{"formula": "H-transfer step from adsorbed SiH3N(CH3)2 to the Mo(111) surface, SiH3N(CH3)2* → SiH2N(CH3)2* + H*", "xc": "harmonic transition-state theory on optB88-vdW//rev-vdW-DF2", "remark": "the same calculation in rev-vdW-DF2 missed its lab check on barriers; it probably has a faster way to split", "log10 of the forward rate constant in s⁻¹ (200 °C)": 12.9, "log10 of the forward rate constant in s⁻¹ (300 °C)": 12.9, "log10 of the forward rate constant in s⁻¹ (400 °C)": 12.9, "log10 of the backward rate constant in s⁻¹ (300 °C, per site at unit coverages)": 1.0, "log10 of the reaction probability per collision from the gas (300 °C)": 0.0}
{"formula": "the reaction RuO(dmbd)* → RuO* + dmbd* on Ru(0001)", "case": "dmbd: 2,3-dimethylbutadiene", "xc": "harmonic transition-state theory on optB88-vdW//rev-vdW-DF2", "remark": "the same calculation in rev-vdW-DF2 missed its lab check on barriers; the barrier may be too low, as DFT didn't follow the whole path; DFT didn't follow the whole path; an earlier saddle may be higher", "log10 of the forward rate constant in s⁻¹ (200 °C)": 2.4, "log10 of the forward rate constant in s⁻¹ (300 °C)": 3.9, "log10 of the forward rate constant in s⁻¹ (400 °C)": 5.1, "log10 of the backward rate constant in s⁻¹ (300 °C, per site at unit coverages)": 3.9}